Computed values

Task: estimate the DD-PBE0 on HSE06 geometries result for a Li_i center in monoclinic HfO2 [#14] (charge 0, spin 1/2, about C1 symmetry, nucleus: Hf with 7 O at 2.05 to 2.26 Å and 1 Li at 2.43 Å, with the most spin) (remark: this charge is never the stable one).
Answer: spin density integrated over the atom's Voronoi cell 0.289 electrons